Simulation summary

| Crystal | Symmetry | Functional | Result |
|---|---|---|---|
| Ba$_{6}$NiPd$_{2}$ | C2/m, monoclinic | r2SCAN+rVV10 | elastic constant (C11) 17.4 GPa; elastic constant (C12) 11.2 GPa; elastic constant (C13) 10.6 GPa; elastic constant (C22) 29.5 GPa; elastic constant (C23) 8.1 GPa; elastic constant (C33) 22.6 GPa |
| C$_{16}$H$_{26}$Co$_{2}$O$_{4}$P$_{2}$ | P-1, triclinic | r2SCAN+rVV10 | elastic constant (C11) 16.9 GPa; elastic constant (C12) 7.2 GPa; elastic constant (C13) 9.4 GPa; elastic constant (C22) 11.8 GPa; elastic constant (C23) 7.6 GPa; elastic constant (C33) 17.9 GPa |
| SrCu$_{2}$Si | R-3m, rhombohedral | r²SCAN | elastic constant (C11) 179 GPa; elastic constant (C12) 51.3 GPa; elastic constant (C13) 21.4 GPa; elastic constant (C33) 110 GPa; elastic constant (C44) 17.2 GPa; elastic constant (C14) 0.8 GPa |
| sodium hydrazinidoborane | P2$_{1}$/c, monoclinic | r²SCAN | elastic constant (C44) 14.0 GPa; elastic constant (C55) 10.5 GPa; elastic constant (C66) 7.5 GPa; elastic constant (C15) 2.1 GPa; elastic constant (C25) -2.9 GPa; elastic constant (C35) -7.5 GPa |